Simulation summary

Ge₂Sb₂SeS₄ (space group No. 8) by LDA → density 4.901 g/cm³, mean distance to the nearest neighbour 2.576 Å, lattice constant a 12.18 Å, lattice constant b 5.421 Å, lattice constant c 8.561 Å, β of the conventional cell 134.4 °
Ir₃Ni₂PtCu₃ (space group No. 157) by PBE → density 15.04 g/cm³, mean distance to the nearest neighbour 2.600 Å, lattice constant a 4.626 Å, lattice constant c 6.431 Å, mean distance from Ni to its 12 nearest neighbours 2.645 Å, mean distance from Pt to its 12 nearest neighbours 2.656 Å
ordered LiFeSTe₀.₂₅Se₀.₇₅ (space group No. 156) by LDA → density 4.449 g/cm³, mean distance to the nearest neighbour 2.192 Å, lattice constant a 7.014 Å, lattice constant c 6.517 Å, mean distance from Se to its 4 nearest neighbours 2.383 Å, mean distance from Te to its 4 nearest neighbours 2.597 Å
ordered CuAl₀.₅Ga₀.₅Se₂ (space group No. 82) by PBE → density 4.993 g/cm³, mean distance to the nearest neighbour 2.438 Å, lattice constant a 5.660 Å, lattice constant c 11.21 Å, mean distance from Al to its 4 nearest neighbours 2.434 Å, mean distance from Ga to its 4 nearest neighbours 2.467 Å
ordered Ge₀.₅Si₀.₅SO (space group No. 5) by r2SCAN → density 2.833 g/cm³, mean distance to the nearest neighbour 1.820 Å, lattice constant a 7.426 Å, lattice constant b 8.325 Å, lattice constant c 4.844 Å, β of the conventional cell 129.6 °
Be₃ZnSTe₂Se (space group No. 8) by PBE → density 4.604 g/cm³, mean distance to the nearest neighbour 2.289 Å, lattice constant a 7.790 Å, lattice constant b 7.757 Å, lattice constant c 5.475 Å, β of the conventional cell 90.16 °
SrCaNbTiO₆ (space group No. 47) by PBEsol → density 4.955 g/cm³, mean distance to the nearest neighbour 2.125 Å, lattice constant a 3.948 Å, lattice constant b 5.558 Å, lattice constant c 5.566 Å, mean distance from Sr to its 12 nearest neighbours 2.792 Å
Mg₃Sn₂PbS₃Se₃ (space group No. 8) by PBE → density 5.028 g/cm³, mean distance to the nearest neighbour 2.761 Å, lattice constant a 6.952 Å, lattice constant b 12.04 Å, lattice constant c 7.098 Å, β of the conventional cell 109.0 °
ordered Si₀.₃₇₅Ge₀.₆₂₅ (space group No. 1) by PBEsol → density 4.694 g/cm³, mean distance to the nearest neighbour 2.402 Å, lattice constant a 5.894 Å, lattice constant b 5.903 Å, lattice constant c 5.905 Å, mean distance from Si to its 4 nearest neighbours 2.417 Å
Hf₂TiN₃ (space group No. 71) by PBEsol → density 11.51 g/cm³, mean distance to the nearest neighbour 2.193 Å, lattice constant a 3.125 Å, lattice constant b 4.413 Å, lattice constant c 9.353 Å, mean distance from Hf to its 6 nearest neighbours 2.211 Å
ordered AlAs₀.₁₂₅P₀.₁₂₅Sb₀.₇₅ (space group No. 38) by r2SCAN → density 3.990 g/cm³, mean distance to the nearest neighbour 2.548 Å, lattice constant a 8.542 Å, lattice constant b 8.523 Å, lattice constant c 12.03 Å, mean distance from P to its 4 nearest neighbours 2.436 Å
ordered GeSe₀.₂₅S₀.₇₅ (space group No. 160) by rev-vdW-DF2 → density 4.522 g/cm³, mean distance to the nearest neighbour 2.557 Å, lattice constant a 7.674 Å, lattice constant c 10.06 Å, mean distance from Se to its 3 nearest neighbours 2.691 Å, mean distance from S to its 3 nearest neighbours 2.547 Å
BeIBr (space group No. 46) by PBE+D3(BJ) → density 3.935 g/cm³, mean distance to the nearest neighbour 2.265 Å, lattice constant a 5.721 Å, lattice constant b 5.878 Å, lattice constant c 10.83 Å, mean distance from Br to its 2 nearest neighbours 2.192 Å
ordered In₀.₅Ga₀.₅As₀.₅Sb₀.₅ (space group No. 25) by PBE → density 5.309 g/cm³, mean distance to the nearest neighbour 2.625 Å, mean distance from In to its 4 nearest neighbours 2.754 Å, mean distance from Ga to its 4 nearest neighbours 2.623 Å
ordered Zn₀.₅Cd₀.₅Ni₂O₄ (space group No. 119) by PBE → density 5.975 g/cm³, mean distance to the nearest neighbour 1.964 Å, lattice constant a 5.880 Å, lattice constant c 8.690 Å, mean distance from Cd to its 4 nearest neighbours 2.132 Å, mean distance from Zn to its 4 nearest neighbours 2.032 Å
NaLiMnTa₃O₈ (space group No. 160) by PBEsol → density 7.503 g/cm³, mean distance to the nearest neighbour 2.025 Å, lattice constant a 6.054 Å, lattice constant c 15.81 Å, mean distance from Li to its 4 nearest neighbours 2.165 Å, mean distance from Na to its 4 nearest neighbours 2.171 Å
normal spinel Mg2SnO4 (space group Fd-3m) by PBE → density 4.721 g/cm³, mean distance to the nearest neighbour 2.025 Å, lattice constant a 8.666 Å, mean distance from Sn to its 4 nearest neighbours 1.995 Å; vs lab value: density = 4.74 g/cm³, a = 8.6 Å (H1_1 (spinel type), diffraction)
Cs2SnGeBrCl5 (space group Pmmm) by PBEsol → density 3.749 g/cm³, mean distance to the nearest neighbour 2.888 Å, lattice constant a 5.377 Å, lattice constant b 5.477 Å, lattice constant c 10.74 Å, mean distance from Br to its 2 nearest neighbours 2.739 Å
Zn3CdS4 (space group P-43m) by LDA → density 4.553 g/cm³, mean distance to the nearest neighbour 2.330 Å, lattice constant a 5.421 Å, mean distance from Zn to its 4 nearest neighbours 2.310 Å, mean distance from Cd to its 4 nearest neighbours 2.467 Å
Cs₂SnPbF₆ (space group No. 123) by PBEsol → density 5.452 g/cm³, mean distance to the nearest neighbour 2.554 Å, mean distance from Pb to its 6 nearest neighbours 2.403 Å, mean distance from Sn to its 6 nearest neighbours 2.351 Å
Mo3W (space group Fm-3m) by PBEsol → density 12.68 g/cm³, mean distance to the nearest neighbour 2.717 Å, lattice constant a 6.274 Å, mean distance from Mo to its 8 nearest neighbours 2.717 Å, mean distance from W to its 8 nearest neighbours 2.717 Å
TaNbO5 (space group C2/m) by PBEsol → density 6.094 g/cm³, mean distance to the nearest neighbour 1.926 Å, lattice constant a 7.678 Å, lattice constant b 7.716 Å, lattice constant c 6.800 Å, β of the conventional cell 106.8 °
B2 FeCo by PBE → density 8.306 g/cm³, mean distance to the nearest neighbour 2.461 Å, mean distance from Fe to its 8 nearest neighbours 2.461 Å, mean distance from Co to its 8 nearest neighbours 2.461 Å; vs lab value: density = 8.23 g/cm³ (wairauite, calculated from X-ray cell)
ScAl₂InO₆ (space group No. 146) by PBEsol → density 4.989 g/cm³, mean distance to the nearest neighbour 1.963 Å, lattice constant a 5.127 Å, lattice constant c 13.59 Å, mean distance from Al to its 6 nearest neighbours 1.952 Å, mean distance from In to its 6 nearest neighbours 2.185 Å